Calculated properties

PBEsol ΔSCF on r2SCAN+rVV10 geometries predicts that a C atom (in C13H17HfO; bonded to 3 H and C; one of 2 alike) of the adsorbed product of the step O-H* + Hf(MeCp)2Me(OMe) → O-Hf(MeCp)2(OMe)* + CH4 on (101) surface of α-cristobalite SiO₂ with a single-silanol density of 4.9 nm⁻² (surface coverage 0.61 nm⁻²) (remark: not checked against measurements; the product may have lower forms) has a core-level C 1s binding-energy shift (relative to C bonded to 3 H and C in gaseous Hf(MeCp)2Me(OMe)) of -0.29 eV.